Calculated properties

Compound & Symmetry & Case & Theory & Remark & Result \\
\hline
cubic ordered Mg$_{0.25}$Zn$_{0.75}$Se & P$\bar{4}$3m, no. 215 & niobium-for-zinc substitution (Nb$_\text{Zn}$), an ordered alloy & r2SCAN with HSE06 band edges & less sure for a partly filled d or f shell; the host's gap may be too narrow & ε(+1/+2) − E$_{v}$ 0.72 eV; E$_{c}$ − ε(+1/+2) 1.92 eV; ε(0/+1) − E$_{v}$ 2.36 eV; E$_{c}$ − ε(0/+1) 0.27 eV \\
a-ZrO$_{2}$/a-SiO$_{2}$ stack & - & Si atom (bonded to 3 O at 1.61 to 1.65 Å and 1 Si at 2.58 Å; 1.4 Å from the defect's centre; 3.4 Å into the amorphous SiO2 from the interface) at an O vacancy (charge 0; 3.1 Å into the amorphous SiO2 from the interface) in a stack & r2SCAN ΔSCF on HSE06 geometries & atoms' shifts narrowly missed their lab check; one small model of the interface; the frozen core made Si's shifts 12% too large in test molecules & Si 2p binding energy shift with respect to the same atom without the defect -0.65 eV \\